DFT results

compound	symmetry	functional	logarithmic derivative of the magnetic moment with respect to volume	inverse volume compressibility [GPa]
FePd₂Cu	I4/mmm	DFT (r2SCAN)	0.15	180